Calculated properties

With PBEsol, we obtain for YAlN2 (space group P3m1, trigonal) (+2% (0001) biaxial strain) a lattice parameter a of 3.529 Å, a c of 5.311 Å, a D_calc of 4.172 g/cm³, an avg. NN distance r_NN of 1.986 Å, a minimum first-shell distance around Y of 2.148 Å and a longest Y bond length in the first coordination shell of 2.332 Å.